Computed values

Within r2SCAN-D4//ωB97X-D3(BJ), the gas-phase dissociative ionization e⁻ + CF3CH2CHF2 → CF3CH2⁺ (rearranged) + CHF2 + 2 e⁻ (parent molecule: 1,1,1,3,3-pentafluoropropane) is found to have a thermochemical threshold energy at 0 K of 12.71 eV.

the gas-phase dissociative ionization e⁻ + IrBr(CO)2 → IrBr(CO) + CO⁺ + 2 e⁻ was studied in r2SCAN-D4//ωB97X-D3(BJ) (remark: not checked against measurements; includes a large, rough spin-orbit shift), where its thermochemical threshold energy at 0 K equals 16.76 eV.

the gas-phase dissociative ionization e⁻ + InMe2(nBu) → InMe2 + nBu⁺ (rearranged) + 2 e⁻ was studied in ωB97M-V//ωB97X-D3(BJ) (remark: not checked against measurements), where its thermochemical threshold energy at 0 K equals 9.52 eV.

the gas-phase ion-pair formation e⁻ + ReOCl2 → ReCl2⁺ + O⁻ + e⁻ was studied in ωB97M-V//ωB97X-D3(BJ) (remark: not checked against measurements), where its thermochemical threshold energy at 0 K equals 13.86 eV.

the gas-phase dissociative ionization e⁻ + GaCl2(OCH2CF3) → GaCl(OCH2CF3) + Cl⁺ + 2 e⁻ was studied in r2SCAN-D4//ωB97X-D3(BJ) (remark: not checked against measurements), where its thermochemical threshold energy at 0 K equals 17.20 eV.

the production of NH2⁻ plus WCl2 by dissociative attachment of a free electron to vapor-phase WCl2(NH2) was studied in PBE0-D3(BJ)//ωB97X-D3(BJ) (remark: not checked against measurements; a ground state's spin is unsure), where its thermochemical threshold energy at 0 K equals 3.69 eV.

the reaction SiFBr3(g) + e⁻ → SiBr3⁺(g) + F⁻(g) + e⁻ was studied in r2SCAN-D4//ωB97X-D3(BJ) (remark: not checked against measurements), where its thermochemical threshold energy at 0 K equals 10.64 eV.

the gas-phase dissociative ionization e⁻ + Ga(OEt)3 → Ga(OEt)2 + OEt⁺ (rearranged) + 2 e⁻ was studied in B2GP-PLYP-D3(BJ)//ωB97X-D3(BJ) (remark: not checked against measurements), where its thermochemical threshold energy at 0 K equals 10.11 eV.

Within ωB97M-V//ωB97X-D3(BJ), the dipolar dissociation (DD) channel e⁻ + P(NCO)3 → [NCO]⁻ + [P(NCO)2]⁺ + e⁻ (gas phase) (remark: not checked against measurements) is found to have a thermochemical threshold energy at 0 K of 7.84 eV.

Within ωB97M-V//ωB97X-D3(BJ), the gas-phase dissociative ionization e⁻ + SnHEt3 → SnEt3 + H⁺ + 2 e⁻ (remark: not checked against measurements) is found to have a thermochemical threshold energy at 0 K of 16.67 eV.

Within B2GP-PLYP-D3(BJ)//ωB97X-D3(BJ), the gas-phase dissociative electron attachment e⁻ + SiMe2(SH) → SiMe2 + SH⁻ (remark: not checked against measurements) is found to have a thermochemical threshold energy at 0 K of 0.72 eV.

the gas-phase dissociative electron attachment e⁻ + RuI(CO)4 → Ru(CO)4 + I⁻ was studied in r2SCAN-D4//ωB97X-D3(BJ) (remark: not checked against measurements), where its thermochemical threshold energy at 0 K equals -1.02 eV.

the gas-phase dissociative electron attachment e⁻ + EtPO3H2 → CH3CH2P(O)OH + OH⁻ (parent molecule: ethylphosphonic acid) was studied in r2SCAN-D4//ωB97X-D3(BJ) (remark: not checked against measurements), where its thermochemical threshold energy at 0 K equals 3.24 eV.

Within ωB97M-V//ωB97X-D3(BJ), the gas-phase dissociative electron attachment e⁻ + ZnCpEt → ZnEt + Cp⁻ (remark: not checked against measurements) is found to have a thermochemical threshold energy at 0 K of 1.28 eV.

the gas-phase dissociative electron attachment e⁻ + furan → C4H3O (SMILES [c]1ccoc1) + H⁻ was studied in r2SCAN-D4//ωB97X-D3(BJ) (remark: not checked against measurements), where its thermochemical threshold energy at 0 K equals 4.22 eV.

the gas-phase ion-pair formation e⁻ + Cu(acac)2 → Cu(acac)⁺ + acac⁻ + e⁻ (acac: acetylacetonato) was studied in PBE0-D3(BJ)//ωB97X-D3(BJ) (remark: not checked against measurements), where its thermochemical threshold energy at 0 K equals 7.96 eV.

the gas-phase dissociative electron attachment e⁻ + TiS → Ti + S⁻ was studied in B2GP-PLYP-D3(BJ)//ωB97X-D3(BJ) (remark: not checked against measurements; a ground state's spin is unsure), where its thermochemical threshold energy at 0 K equals 2.51 eV.

Within B2GP-PLYP-D3(BJ)//ωB97X-D3(BJ), dissociative electron ionisation of an isolated SeCl2 molecule into SeCl⁺, atomic chlorine and 2 outgoing electrons (remark: not checked against measurements) is found to have a thermochemical threshold energy at 0 K of 11.66 eV.

Within B2GP-PLYP-D3(BJ)//ωB97X-D3(BJ), the gas-phase dissociative ionization e⁻ + Hf(MeCp)(NMe2)3 → Hf(NMe2)3 + MeCp⁺ + 2 e⁻ (remark: not checked against measurements; a ground state's spin is unsure) is found to have a thermochemical threshold energy at 0 K of 12.36 eV.

the gas-phase dissociative ionization e⁻ + Mo(NtBu)2H → Mo(NtBu)2 + H⁺ + 2 e⁻ was studied in PBE0-D3(BJ)//ωB97X-D3(BJ) (remark: not checked against measurements; a ground state's spin is unsure), where its thermochemical threshold energy at 0 K equals 16.65 eV.

the gas-phase dissociative electron attachment e⁻ + GeCpMe3 → GeCpMe2 + CH3⁻ was studied in PBE0-D3(BJ)//ωB97X-D3(BJ) (remark: not checked against measurements), where its thermochemical threshold energy at 0 K equals 3.37 eV.

the reaction InH2(OH2)(g) + e⁻ → InH2⁺(g) + H2O(g) + 2e⁻ was studied in r2SCAN-D4//ωB97X-D3(BJ) (remark: not checked against measurements), where its thermochemical threshold energy at 0 K equals 7.18 eV.

gas-phase negative ion formation via e⁻ + TaO2(OH) → TaO(OH)⁻ + O was studied in ωB97M-V//ωB97X-D3(BJ) (remark: not checked against measurements), where its thermochemical threshold energy at 0 K equals 5.34 eV.

Within r2SCAN-D4//ωB97X-D3(BJ), the gas-phase dissociative ionization e⁻ + V(NEtMe)3 → V(NEtMe)2 + NEtMe⁺ (rearranged) + 2 e⁻ (remark: not checked against measurements) is found to have a thermochemical threshold energy at 0 K of 8.49 eV.

the gas-phase dissociative electron attachment e⁻ + CF3C≡CH → CF3CC + H⁻ (parent molecule: 3,3,3-trifluoropropyne) was studied in ωB97M-V//ωB97X-D3(BJ) (remark: not checked against measurements), where its thermochemical threshold energy at 0 K equals 5.13 eV.

the gas-phase DEA reaction TaOCl2 + e⁻ → TaOCl + Cl⁻ was studied in ωB97M-V//ωB97X-D3(BJ) (remark: not checked against measurements; a ground state's spin is unsure; spin-contaminated; lacks the spin-orbit correction), where its thermochemical threshold energy at 0 K equals 1.72 eV.

Within B2GP-PLYP-D3(BJ)//ωB97X-D3(BJ), the gas-phase dissociative electron attachment e⁻ + Hf(OMe)4 → Hf(OMe)3⁻ + OCH3 (remark: not checked against measurements) is found to have a thermochemical threshold energy at 0 K of 4.79 eV.

the gas-phase dissociative electron attachment e⁻ + POF2 → PF2 + O⁻ was studied in ωB97M-V//ωB97X-D3(BJ) (remark: not checked against measurements), where its thermochemical threshold energy at 0 K equals 3.57 eV.

the gas-phase dissociative electron attachment e⁻ + InCl(NEt2) → In(NEt2)⁻ + Cl was studied in PBE0-D3(BJ)//ωB97X-D3(BJ) (remark: not checked against measurements), where its thermochemical threshold energy at 0 K equals 2.36 eV.

the reaction Ru(C6H6)2(g) + e⁻ → Ru(C6H6)⁺(g) + C6H6(g) + 2e⁻ was studied in r2SCAN-D4//ωB97X-D3(BJ) (remark: not checked against measurements), where its thermochemical threshold energy at 0 K equals 8.37 eV.

the gas-phase dissociative electron attachment e⁻ + BMe(NH3) → B(NH3) + CH3⁻ was studied in PBE0-D3(BJ)//ωB97X-D3(BJ) (remark: not checked against measurements), where its thermochemical threshold energy at 0 K equals 3.74 eV.

the gas-phase dissociative electron attachment e⁻ + SnBr3 → SnBr2 + Br⁻ was studied in r2SCAN-D4//ωB97X-D3(BJ) (remark: not checked against measurements), where its thermochemical threshold energy at 0 K equals -1.69 eV.